First-principles data

TiPd6Au2 [C2/m]
functional: r2SCAN meta-GGA
ħω_p (intraband, unscreened): 3.55 eV
lowest principal unscreened plasma frequency: 2.94 eV
plasmonic FOM (−Re ε/Im ε) at 633 nm: 0.28
solar absorptivity of the opaque material: 33 %
daylight transmittance of a 10 nm film: 16 %
spectral extent of optical hyperbolicity: 0.00 eV